Simulation summary

DD-RSH-CAM gives Pd$_{Mo}$ in rhombohedral MoS$_2$ a shortest Pd–S bond length, q = 0 of 2.31 angstrom, a palladium displacement from the lattice site in the 0 charge state of 0.53 angstrom, a shortest Pd–S bond length, q = -1 of 2.31 angstrom, a palladium displacement from the lattice site in the -1 charge state of 0.58 angstrom, a shortest Pd–S bond length, q = -2 of 2.31 angstrom and a palladium displacement from the lattice site in the -2 charge state of 0.61 angstrom.